Relaxed structures from a DFT study of Al on Ir's site paired with one Ir vacancy in Al3Ir (P63/mmc)

They can include metastable forms and reference structures, such as a clean host or a free molecule. Learned potentials proposed many of the starting structures, and made any amorphous part.

A periodic cell (Al109Ir34), relaxed in r2SCAN:
143
Lattice="6.4076 -11.0984 0 -12.8153 0 0 0 0 -15.4911" pbc="T T T"
Al -4.187 -2.503 -15.275
Al -4.257 -9.861 -14.858
Al -0.101 -9.86 -14.873
Al 4.302 -9.762 -14.873
Al 2.181 -6.187 -14.879
Al -8.593 -2.395 -14.857
Al -6.461 -6.184 -14.814
Al -2.173 -6.108 -14.776
Al -0.011 -2.476 -14.837
Al -6.389 -3.648 -13.663
Al -4.292 -0.041 -13.745
Al 6.39 -11.078 -13.578
Ir -6.419 -8.615 -13.562
Ir -2.163 -8.587 -13.56
Ir 2.123 -8.648 -13.561
Al -4.3 -7.38 -13.568
Al -0.004 -7.388 -13.568
Al -2.178 -3.669 -13.562
Ir -10.709 -1.222 -13.574
Al -2.176 -11.059 -13.498
Al 4.253 -7.389 -13.453
Ir -8.536 -4.916 -13.523
Ir -4.296 -4.937 -13.484
Ir -0.03 -4.913 -13.523
Al 2.127 -3.696 -13.544
Ir -6.481 -1.189 -13.473
Ir -2.124 -1.22 -13.511
Al -4.321 -2.416 -12.356
Al 0.046 -9.909 -12.227
Al 4.228 -9.922 -12.237
Al -4.327 -9.841 -12.219
Al -2.185 -6.151 -12.174
Al -6.408 -6.099 -12.213
Al 2.121 -6.123 -12.22
Al -8.528 -2.473 -12.237
Al -0.011 -2.43 -12.215
Al -2.129 -8.664 -11.003
Al -6.47 -8.577 -11.007
Al 2.148 -8.609 -10.999
Al -0.024 -4.904 -10.976
Al -4.347 -4.822 -10.98
Al -2.198 -1.281 -10.991
Al -10.648 -1.233 -11.003
Al -8.518 -4.893 -10.942
Al -6.427 -1.296 -10.939
Al 6.387 -11.086 -9.779
Al 2.117 -11.089 -9.682
Ir 4.251 -9.851 -9.675
Ir -4.284 -9.846 -9.671
Ir -0.006 -9.842 -9.666
Al -4.265 -7.386 -9.695
Al -0.006 -7.392 -9.701
Ir -6.409 -6.207 -9.682
Ir 2.109 -6.161 -9.662
Ir -0.031 -2.462 -9.663
Ir -8.625 -2.424 -9.709
Ir -4.245 -2.443 -9.686
Al -2.142 -11.084 -9.618
Al 4.253 -7.376 -9.621
Ir -2.129 -6.162 -9.637
Al -2.149 -3.704 -9.612
Al 2.111 -3.693 -9.649
Al -6.44 -3.684 -9.35
Al -6.39 -8.673 -8.373
Al -2.104 -8.588 -8.358
Al 2.103 -8.626 -8.351
Al -4.319 -4.922 -8.405
Al -10.811 -1.181 -8.361
Al -2.11 -1.193 -8.381
Al 0.012 -4.969 -8.338
Al -8.517 -4.876 -8.295
Al -6.373 -1.276 -8.319
Al -8.69 -2.316 -7.176
Al -0.008 -9.92 -7.118
Al -4.2 -9.799 -7.101
Al 4.244 -9.841 -7.132
Al -6.41 -6.265 -7.11
Al 2.194 -6.156 -7.1
Al -2.16 -6.124 -7.07
Al -0.09 -2.544 -7.09
Al -4.149 -2.412 -7.035
Al -6.518 -3.623 -6.547
Al -6.378 -11.082 -5.909
Al 0.059 -7.408 -5.86
Al -4.342 -4.852 -5.878
Ir 2.174 -8.653 -5.784
Ir -6.366 -8.623 -5.8
Ir -2.095 -8.604 -5.811
Ir -8.55 -4.961 -5.751
Ir -0.03 -4.937 -5.79
Al 2.132 -3.707 -5.758
Ir -10.668 -1.225 -5.793
Ir -6.391 -1.194 -5.805
Ir -2.072 -1.216 -5.842
Al -2.125 -11.079 -5.655
Al -8.506 -7.403 -5.732
Al -4.233 -0.034 -5.709
Al -4.234 -7.371 -5.499
Al -2.164 -3.683 -5.308
Al -8.377 -2.591 -4.554
Al -4.357 -9.902 -4.466
Al 4.327 -9.864 -4.509
Al 0.079 -9.843 -4.505
Al 0.101 -2.353 -4.462
Al -1.928 -6.307 -4.38
Al 2.157 -6.204 -4.447
Al -6.365 -5.933 -4.392
Al -4.412 -2.45 -4.041
Ir -3.982 -4.978 -3.437
Al -2.093 -8.837 -3.269
Al -6.499 -8.544 -3.26
Al -10.478 -1.237 -3.265
Al -2.085 -1.157 -3.303
Al 2.188 -8.736 -3.211
Al -8.547 -4.929 -3.182
Al 0.079 -4.848 -3.234
Al -6.542 -1.133 -3.25
Al -4.306 -7.327 -2.248
Al -6.352 -11.075 -2.033
Ir 0.066 -9.927 -1.951
Al -0.021 -7.42 -2.03
Al -6.102 -3.583 -2.041
Ir 4.289 -9.88 -1.94
Ir -4.228 -9.824 -1.925
Ir 2.114 -6.141 -1.917
Al -10.663 -3.674 -1.892
Al -2.579 -3.373 -1.925
Ir -8.502 -2.464 -1.94
Ir -0.046 -2.475 -1.909
Al -4.249 -0.36 -1.905
Al 4.221 -7.398 -1.839
Ir -6.49 -6.149 -1.847
Al -2.142 -5.991 -1.841
Al -2.114 -11.091 -1.733
Al 2.08 -8.729 -0.622
Al -6.32 -8.594 -0.64
Al -2.2 -8.504 -0.625
Al -4.356 -5.051 -0.604
Al 0.002 -4.916 -0.589
Al -8.453 -4.836 -0.593
Al -10.749 -1.212 -0.624
Al -2.017 -1.11 -0.566
Al -6.403 -1.267 -0.534

A periodic cell (Al109Ir34), relaxed in r2SCAN:
143
Lattice="6.4076 -11.0984 0 -12.8153 0 0 0 0 -15.4911" pbc="T T T"
Al -4.25 -9.882 -14.898
Al -0.015 -9.913 -14.894
Al 4.27 -9.833 -14.867
Al 2.183 -6.153 -14.883
Al -6.421 -6.146 -14.87
Al -8.522 -2.461 -14.891
Al -0.029 -2.492 -14.857
Al -2.138 -6.086 -14.833
Al -4.235 -2.503 -14.838
Ir 2.13 -8.635 -13.561
Al -4.269 -7.396 -13.59
Al -0.004 -7.397 -13.597
Ir -8.539 -4.925 -13.574
Al -10.679 -3.698 -13.59
Ir -6.412 -1.236 -13.551
Al -4.273 -0.002 -13.571
Al -0.001 -0.001 -13.553
Ir -6.407 -8.627 -13.549
Ir -2.139 -8.638 -13.522
Al 4.267 -7.396 -13.534
Ir -4.274 -4.931 -13.543
Ir 0.002 -4.932 -13.543
Al -6.405 -3.698 -13.55
Al -2.133 -3.698 -13.458
Ir -10.671 -1.23 -13.546
Ir -2.137 -1.232 -13.53
Al -8.543 -0.002 -13.522
Al 0 -9.85 -12.253
Al -4.292 -9.847 -12.276
Al 4.263 -9.878 -12.222
Al -6.398 -6.185 -12.249
Al -2.153 -6.241 -12.192
Al 2.113 -6.145 -12.245
Al -8.572 -2.48 -12.246
Al 0.068 -2.452 -12.213
Al -4.318 -2.429 -12.198
Al -6.396 -8.658 -10.99
Al 2.098 -8.616 -11.011
Al -8.512 -4.934 -11.026
Al -4.286 -4.936 -10.998
Al -0.058 -4.949 -10.998
Al -2.105 -1.264 -10.98
Al -6.53 -1.187 -10.965
Al -10.604 -1.139 -10.953
Al -2.164 -8.749 -10.948
Ir -4.316 -9.858 -9.776
Al 2.115 -3.714 -9.813
Ir 0.037 -9.86 -9.711
Ir 4.267 -9.875 -9.665
Al 4.249 -7.41 -9.728
Ir 2.098 -6.186 -9.691
Ir -6.467 -6.137 -9.72
Ir -8.566 -2.495 -9.692
Ir -4.275 -2.469 -9.653
Ir -0.025 -2.495 -9.666
Al -4.267 -0.008 -9.742
Al -0.046 -7.41 -9.622
Ir -2.16 -6.154 -9.617
Al -6.423 -3.679 -9.621
Al -2.154 -3.704 -9.599
Al 0.006 -0.025 -9.613
Al -4.325 -7.399 -9.526
Al -2.164 -11.081 -9.23
Al -6.46 -8.607 -8.353
Al 2.155 -8.643 -8.389
Al -8.677 -4.976 -8.412
Al -4.282 -4.991 -8.394
Al 0.052 -4.902 -8.387
Al -2.269 -8.563 -8.335
Al -10.677 -1.437 -8.301
Al -6.331 -1.157 -8.339
Al -2.193 -1.217 -8.343
Al -4.384 -10.037 -7.249
Al 0.011 -9.736 -7.162
Al 4.258 -9.851 -7.109
Al 2.033 -6.249 -7.081
Al -6.557 -6.076 -7.143
Al -8.283 -2.641 -7.149
Al -4.305 -2.504 -7.067
Al -0.142 -2.496 -7.082
Al -1.984 -6.067 -6.957
Al -4.361 -7.48 -6.455
Al -8.539 -0.07 -6.377
Al -10.612 -3.615 -5.968
Ir -8.552 -4.944 -5.868
Ir 0.115 -4.85 -5.87
Al -4.292 0 -5.855
Ir -6.485 -8.649 -5.786
Al -2.144 -8.608 -5.791
Ir 2.089 -8.646 -5.827
Al -4.295 -4.97 -5.847
Ir -2.189 -1.266 -5.791
Ir -10.731 -1.158 -5.761
Ir -6.409 -1.231 -5.806
Al -0.072 -0.017 -5.766
Al 4.217 -7.391 -5.742
Al -0.025 -7.285 -5.271
Al -2.084 -3.768 -5.334
Al -6.476 -3.664 -5.232
Al 0.005 -9.937 -4.497
Al 4.207 -9.885 -4.471
Al -4.282 -9.785 -4.533
Al -8.651 -2.266 -4.519
Al -6.255 -6.247 -4.427
Al 2.152 -5.963 -4.438
Al 0.139 -2.509 -4.442
Al -4.266 -2.38 -4.397
Al -0.37 -5.075 -3.416
Al -3.766 -4.947 -3.364
Al 2.117 -8.564 -3.287
Al -8.45 -4.893 -3.318
Al -6.447 -1.231 -3.252
Al -6.453 -8.671 -3.231
Al -2.07 -8.453 -3.241
Al -2.064 -1.263 -3.235
Al -10.7 -1.131 -3.215
Al -6.273 -3.768 -2.386
Al 0.026 -7.371 -2.101
Al 2.135 -3.713 -2.062
Al 2.134 -11.091 -1.987
Al -4.274 -7.366 -2.025
Ir -8.527 -2.436 -1.954
Al -6.405 -11.067 -1.865
Al -2.136 -11.056 -1.938
Ir 0.002 -9.87 -1.937
Ir 4.269 -9.868 -1.925
Ir -4.28 -9.84 -1.944
Al 4.255 -7.405 -1.923
Ir -6.447 -6.236 -1.893
Ir 2.178 -6.164 -1.905
Al -2.061 -3.668 -1.89
Ir -4.211 -2.442 -1.87
Ir 0.053 -2.402 -1.896
Ir -2.136 -6.179 -1.806
Al 0.056 -4.961 -0.685
Al -8.485 -4.877 -0.687
Al -4.324 -4.916 -0.696
Al -6.386 -8.593 -0.609
Al -2.107 -8.566 -0.607
Al 2.098 -8.625 -0.638
Al -10.669 -1.287 -0.61
Al -6.369 -1.334 -0.648
Al -2.157 -1.202 -0.599

A periodic cell (Al109Ir34), relaxed in r2SCAN:
143
Lattice="6.4076 -11.0984 0 -12.8153 0 0 0 0 -15.4911" pbc="T T T"
Al -4.273 -9.912 -14.884
Al -0.044 -9.892 -14.887
Al 4.303 -9.886 -14.905
Al 2.126 -6.178 -14.911
Al -6.376 -6.108 -14.885
Al -2.184 -6.14 -14.875
Al -4.306 -2.53 -14.892
Al -8.493 -2.445 -14.898
Al -0.04 -2.436 -14.903
Ir -2.149 -8.644 -13.552
Ir 2.129 -8.633 -13.564
Al -4.281 -7.402 -13.584
Al -0.014 -7.401 -13.581
Al 4.271 -7.398 -13.577
Ir -4.281 -4.935 -13.577
Al -2.149 -3.697 -13.58
Al 2.127 -3.702 -13.61
Ir -10.685 -1.238 -13.563
Ir -6.419 -1.235 -13.565
Ir -2.138 -1.232 -13.559
Al -4.277 -0.006 -13.635
Ir -6.409 -8.639 -13.534
Ir -8.55 -4.927 -13.538
Ir -0.011 -4.93 -13.537
Al -6.412 -3.699 -13.541
Al -8.551 -0.007 -13.54
Al -0.006 -0.003 -13.531
Al 0.025 -9.877 -12.262
Al 4.241 -9.866 -12.263
Al 2.13 -6.147 -12.261
Al 0.004 -2.489 -12.256
Al -4.272 -2.432 -12.263
Al -4.283 -9.867 -12.24
Al -6.429 -6.171 -12.239
Al -2.137 -6.157 -12.237
Al -8.577 -2.485 -12.249
Al -6.438 -8.647 -10.991
Al -2.119 -8.648 -11.024
Al 2.133 -8.589 -11.017
Al -8.581 -4.915 -10.961
Al -4.29 -4.899 -11.02
Al 0.02 -4.92 -10.973
Al -10.695 -1.265 -10.97
Al -6.452 -1.256 -11.021
Al -2.104 -1.241 -11.017
Al 2.127 -11.093 -9.774
Ir -0.018 -9.865 -9.718
Ir 4.27 -9.853 -9.708
Ir -4.271 -9.836 -9.688
Al -4.28 -7.392 -9.705
Ir -6.39 -6.164 -9.674
Ir -2.153 -6.172 -9.666
Ir 2.12 -6.222 -9.704
Ir -4.287 -2.464 -9.714
Ir -8.515 -2.442 -9.694
Ir -0.064 -2.44 -9.703
Al -6.4 -11.087 -9.64
Al -8.536 -7.38 -9.646
Al -0.016 -7.398 -9.64
Al -6.423 -3.704 -9.63
Al -2.154 -3.705 -9.642
Al -8.567 -0.003 -9.646
Al 2.115 -3.703 -9.492
Al 2.145 -8.684 -8.4
Al -2.175 -8.617 -8.409
Al -4.284 -4.972 -8.356
Al 0.065 -4.886 -8.351
Al -6.375 -1.2 -8.411
Al -2.194 -1.19 -8.406
Al -6.386 -8.598 -8.35
Al -8.676 -4.864 -8.32
Al -10.699 -1.368 -8.321
Al -4.303 -9.988 -7.128
Al 0.003 -9.86 -7.133
Al 4.307 -9.833 -7.133
Al -6.55 -6.105 -7.094
Al -2.037 -6.112 -7.076
Al -4.292 -2.445 -7.107
Al 2.048 -6.349 -7.043
Al -0.206 -2.434 -7.049
Al -8.387 -2.345 -7.012
Al 2.124 -3.696 -6.659
Al 2.156 -11.091 -5.902
Ir 2.136 -8.699 -5.867
Al -4.292 -7.348 -5.949
Ir -0.026 -4.956 -5.855
Ir -2.193 -1.172 -5.888
Ir -6.338 -1.147 -5.903
Al -2.096 -8.698 -5.832
Ir -6.431 -8.638 -5.8
Ir -8.558 -4.96 -5.833
Ir -10.716 -1.2 -5.824
Al 4.219 -7.396 -5.672
Al -4.327 -4.783 -5.731
Al -0.043 -0.035 -5.693
Al 0.107 -7.35 -5.246
Al -2.004 -3.564 -5.249
Al -6.613 -3.534 -5.222
Al -8.525 -0.225 -5.171
Al 4.188 -9.907 -4.487
Al -4.307 -9.724 -4.471
Al 0.153 -9.96 -4.432
Al -6.249 -6.161 -4.402
Al 2.135 -5.384 -4.437
Al -9.318 -2.908 -4.411
Al 0.676 -2.866 -4.429
Al -4.287 -2.394 -4.373
Al -2.448 -6.058 -4.33
Al -1.993 -8.629 -3.255
Al 2.158 -8.416 -3.339
Al -6.564 -1.341 -3.345
Al -1.97 -1.303 -3.344
Al -6.511 -8.653 -3.227
Al -8.404 -5.071 -3.218
Al -0.173 -5.067 -3.244
Al -10.741 -1.022 -3.232
Al -6.254 -3.774 -2.345
Al -2.301 -3.768 -2.341
Al -4.272 -7.327 -2.206
Al 2.107 -3.713 -2.223
Al -2.131 -11.092 -2.118
Al 2.133 -11.059 -2.121
Al 0.037 -7.42 -1.971
Ir 0.011 -9.862 -1.892
Ir 4.271 -9.853 -1.941
Ir -4.318 -9.83 -1.93
Ir -6.47 -6.248 -1.895
Ir -2.09 -6.238 -1.861
Ir 2.147 -6.192 -1.931
Ir -8.524 -2.493 -1.934
Ir -0.056 -2.463 -1.937
Ir -4.278 -2.355 -1.871
Al 4.237 -7.424 -1.83
Al -0.033 -0.003 -1.84
Al -4.272 -4.921 -0.892
Al 2.107 -8.705 -0.651
Al -10.646 -1.333 -0.652
Al -6.379 -1.264 -0.702
Al -2.215 -1.305 -0.682
Al -6.335 -8.579 -0.611
Al -2.184 -8.622 -0.641
Al -8.537 -4.858 -0.642
Al -0.041 -4.876 -0.649

A periodic cell (Al109Ir34), relaxed in r2SCAN:
143
Lattice="6.4076 -11.0984 0 -12.8153 0 0 0 0 -15.4911" pbc="T T T"
Al -4.205 -9.866 -14.886
Al -0.069 -9.863 -14.893
Al 4.271 -9.827 -14.907
Al -2.136 -6.221 -14.877
Al 2.145 -6.215 -14.905
Al -6.447 -6.144 -14.885
Al -4.315 -2.49 -14.889
Al -0.013 -2.469 -14.913
Al -8.498 -2.433 -14.899
Ir -2.141 -8.638 -13.579
Ir 2.138 -8.634 -13.561
Al -4.277 -7.404 -13.585
Al -0.002 -7.411 -13.582
Ir -8.549 -4.935 -13.565
Ir -4.286 -4.938 -13.553
Al -2.142 -3.71 -13.582
Al 2.131 -3.705 -13.611
Ir -6.413 -1.242 -13.566
Ir -2.138 -1.238 -13.565
Al -12.813 -0.001 -13.579
Al -4.277 -0.001 -13.636
Ir -6.412 -8.63 -13.536
Al 4.268 -7.402 -13.532
Ir -0.001 -4.943 -13.538
Al -6.415 -3.702 -13.542
Ir -10.676 -1.241 -13.54
Al -8.543 -0.004 -13.543
Al 0.031 -9.882 -12.264
Al 4.258 -9.891 -12.264
Al 2.12 -6.151 -12.258
Al -8.574 -2.486 -12.25
Al 0.015 -2.48 -12.263
Al -4.267 -2.439 -12.263
Al -4.285 -9.881 -12.24
Al -6.412 -6.174 -12.241
Al -2.126 -6.171 -12.239
Al -2.114 -8.664 -11.021
Al -6.433 -8.65 -10.993
Al 2.147 -8.601 -11.019
Al -8.577 -4.93 -10.971
Al -4.274 -4.91 -11.026
Al 0.023 -4.921 -10.974
Al -10.681 -1.273 -10.963
Al -6.447 -1.26 -11.023
Al -2.098 -1.256 -11.019
Al -4.269 -0.009 -9.774
Ir -4.259 -9.85 -9.676
Ir -0.003 -9.879 -9.715
Ir 4.284 -9.873 -9.709
Al -4.268 -7.409 -9.706
Ir -6.38 -6.179 -9.691
Ir -2.147 -6.177 -9.668
Ir 2.129 -6.234 -9.704
Ir -8.506 -2.453 -9.696
Ir -4.279 -2.481 -9.72
Ir -0.055 -2.451 -9.705
Al -8.528 -7.397 -9.642
Al -0.012 -7.411 -9.643
Al -6.42 -3.717 -9.648
Al -2.141 -3.713 -9.641
Al -12.793 -0.003 -9.648
Al -8.553 -0.01 -9.632
Al 2.125 -3.715 -9.493
Al 2.147 -8.703 -8.408
Al -6.365 -8.63 -8.351
Al -2.174 -8.623 -8.357
Al -4.277 -4.973 -8.41
Al 0.076 -4.899 -8.351
Al -6.36 -1.22 -8.413
Al -2.174 -1.198 -8.402
Al -8.668 -4.882 -8.322
Al -10.683 -1.381 -8.322
Al -4.287 -10.018 -7.096
Al 0.012 -9.892 -7.109
Al 4.32 -9.849 -7.134
Al 2.064 -6.36 -7.05
Al -6.527 -6.13 -7.13
Al -2.038 -6.106 -7.079
Al -4.264 -2.466 -7.135
Al -8.358 -2.391 -7.013
Al -0.199 -2.449 -7.045
Al 2.135 -3.711 -6.66
Al -4.233 -7.441 -5.957
Al 2.155 -11.084 -5.904
Ir 2.164 -8.712 -5.889
Ir -0.032 -4.943 -5.855
Ir -6.295 -1.215 -5.904
Ir -2.19 -1.199 -5.868
Ir -6.42 -8.647 -5.801
Ir -8.531 -4.981 -5.826
Al -4.309 -4.865 -5.833
Ir -10.708 -1.232 -5.835
Al -2.031 -8.754 -5.731
Al 4.224 -7.418 -5.694
Al -0.021 -0.045 -5.673
Al 0.186 -7.353 -5.251
Al -2.041 -3.631 -5.258
Al -6.592 -3.57 -5.172
Al -8.501 -0.26 -5.224
Al 4.197 -9.916 -4.488
Al -6.299 -6.266 -4.473
Al 0.057 -9.914 -4.374
Al -4.186 -9.729 -4.404
Al 2.13 -5.381 -4.431
Al -9.312 -2.916 -4.412
Al 0.676 -2.856 -4.439
Al -4.275 -2.287 -4.434
Al -2.196 -6.486 -4.334
Al 2.16 -8.453 -3.345
Al -4.195 -4.81 -3.256
Al -6.577 -1.314 -3.347
Al -1.937 -1.323 -3.34
Al -6.474 -8.71 -3.228
Al -8.389 -5.091 -3.234
Al -0.2 -5.013 -3.245
Al -10.727 -1.043 -3.22
Al -2.122 -10.927 -2.349
Al -0.14 -7.508 -2.344
Al -4.208 -7.434 -2.203
Al 2.112 -3.717 -2.225
Al -6.398 -3.698 -2.119
Al -4.237 -0.022 -2.122
Al -2.134 -3.657 -1.964
Ir -4.372 -9.877 -1.897
Ir 0.096 -9.926 -1.872
Ir 4.284 -9.872 -1.942
Ir -6.398 -6.223 -1.931
Ir 2.113 -6.215 -1.939
Ir -2.174 -6.089 -1.864
Ir -4.26 -2.459 -1.893
Ir -8.555 -2.436 -1.935
Ir -0.016 -2.444 -1.934
Al 4.255 -7.426 -1.842
Al -0.037 -0.018 -1.832
Al -2.123 -8.638 -0.893
Al 2.036 -8.664 -0.684
Al -8.611 -4.854 -0.654
Al -6.418 -1.193 -0.703
Al -2.211 -1.221 -0.652
Al -6.325 -8.596 -0.612
Al -4.285 -4.978 -0.642
Al 0.032 -4.997 -0.65
Al -10.609 -1.264 -0.644

A periodic cell (Al109Ir34), relaxed in r2SCAN:
143
Lattice="6.4076 -11.0984 0 -12.8153 0 0 0 0 -15.4911" pbc="T T T"
Al -0.016 -9.86 -14.861
Al -4.276 -9.843 -14.865
Al 4.265 -9.84 -14.871
Al 2.133 -6.176 -14.906
Al -6.387 -6.137 -14.864
Al -2.179 -6.117 -14.866
Al -8.528 -2.426 -14.895
Al -0.047 -2.442 -14.899
Al -4.279 -2.474 -14.848
Al 6.402 -11.086 -13.57
Ir 2.123 -8.62 -13.574
Al -0.016 -7.378 -13.573
Ir -8.549 -4.914 -13.561
Ir -0.012 -4.911 -13.569
Al -6.417 -3.681 -13.561
Al 2.126 -3.683 -13.603
Ir -10.684 -1.214 -13.551
Ir -6.42 -1.214 -13.556
Ir -2.143 -1.216 -13.558
Al -2.146 -11.085 -13.544
Al 2.129 -11.089 -13.54
Ir -6.406 -8.619 -13.545
Ir -2.148 -8.623 -13.545
Al -8.545 -7.382 -13.547
Al -4.277 -7.38 -13.537
Ir -4.282 -4.915 -13.545
Al -2.147 -3.679 -13.541
Al -2.162 -6.138 -12.264
Al 2.117 -6.134 -12.252
Al -4.289 -9.856 -12.241
Al 4.312 -9.858 -12.224
Al -0.032 -9.844 -12.222
Al -6.384 -6.126 -12.246
Al -8.566 -2.465 -12.244
Al -4.295 -2.505 -12.213
Al 0.012 -2.448 -12.246
Al -6.352 -8.568 -10.981
Al -2.201 -8.582 -10.991
Al 2.148 -8.65 -11.025
Al -8.532 -4.934 -11.015
Al -0.052 -4.91 -11.019
Al -2.163 -1.26 -11.003
Al -10.681 -1.207 -10.989
Al -6.415 -1.234 -10.999
Al -4.261 -4.958 -10.843
Ir -2.063 -6.192 -9.777
Al -6.411 -11.08 -9.719
Al -2.161 -11.076 -9.65
Ir -0.003 -9.871 -9.662
Ir 4.251 -9.869 -9.663
Ir -4.29 -9.821 -9.703
Al 0.03 -7.403 -9.724
Al 4.256 -7.407 -9.708
Ir -6.457 -6.192 -9.735
Ir 2.14 -6.153 -9.685
Al 2.124 -3.68 -9.735
Ir -8.541 -2.454 -9.679
Ir -0.031 -2.463 -9.678
Ir -4.291 -2.447 -9.674
Al -6.397 -3.727 -9.614
Al -4.284 -0.002 -9.634
Al -2.181 -3.735 -9.545
Al -4.257 -7.317 -9.435
Al -2.009 -8.624 -8.36
Al 2.122 -8.596 -8.394
Al -8.586 -4.918 -8.394
Al 0.042 -4.931 -8.394
Al -6.457 -1.248 -8.385
Al -2.097 -1.21 -8.391
Al -6.48 -8.656 -8.344
Al -10.712 -1.24 -8.34
Al -4.321 -4.662 -7.848
Al -4.258 -9.787 -7.159
Al -6.48 -6.136 -7.203
Al -2.124 -6.092 -7.249
Al 0.139 -9.971 -7.091
Al 4.098 -9.939 -7.108
Al 2.16 -6.155 -7.134
Al -8.508 -2.501 -7.109
Al -0.089 -2.495 -7.113
Al -4.272 -2.12 -7.093
Al -6.401 -11.031 -5.872
Al -0.003 -7.395 -5.917
Ir 2.162 -8.575 -5.85
Ir -6.273 -8.518 -5.79
Al -2.239 -8.548 -5.787
Al -8.504 -7.412 -5.84
Al -4.293 -6.799 -5.799
Ir -8.562 -4.936 -5.82
Ir -0.086 -4.912 -5.82
Al -6.125 -3.821 -5.83
Al -2.461 -3.777 -5.82
Al 2.096 -3.684 -5.816
Ir -6.418 -1.278 -5.819
Ir -10.71 -1.221 -5.811
Ir -2.118 -1.182 -5.827
Al -8.538 -0.008 -5.814
Al 2.131 -11.033 -5.306
Al -4.296 -9.854 -4.468
Al 4.358 -9.816 -4.472
Al 2.116 -6.168 -4.521
Al -8.494 -2.508 -4.524
Al -0.085 -2.451 -4.527
Al -0.05 -9.793 -4.445
Al -6.518 -6.129 -4.438
Al -2.041 -6.141 -4.422
Al -4.293 -2.369 -4.394
Al -4.276 -4.878 -3.649
Al 2.17 -8.609 -3.3
Al -10.694 -1.266 -3.278
Al -6.475 -1.191 -3.271
Al -2.117 -1.177 -3.272
Al -6.387 -8.584 -3.224
Al -2.167 -8.621 -3.19
Al -8.617 -4.917 -3.245
Al 0.04 -4.878 -3.25
Al 2.112 -11.067 -2.334
Al 0.006 -7.379 -1.992
Al -4.274 -7.324 -1.987
Ir 2.125 -6.142 -1.97
Al -6.397 -3.695 -2.044
Al -2.176 -3.687 -2.041
Ir -8.553 -2.458 -1.958
Ir -0.016 -2.457 -1.962
Al -6.405 -11.082 -1.933
Al -2.172 -11.09 -1.929
Ir -4.287 -9.809 -1.906
Ir -0.064 -9.831 -1.913
Ir 4.297 -9.829 -1.931
Al 4.252 -7.379 -1.914
Ir -6.444 -6.164 -1.891
Ir -2.108 -6.153 -1.881
Al 2.123 -3.68 -1.884
Ir -4.29 -2.434 -1.871
Al 2.112 -8.707 -0.664
Al -4.284 -4.884 -0.731
Al -2.235 -1.183 -0.651
Al -6.41 -8.604 -0.608
Al -2.134 -8.589 -0.593
Al -8.519 -4.906 -0.618
Al -0.042 -4.923 -0.625
Al -10.704 -1.21 -0.623
Al -6.331 -1.193 -0.649
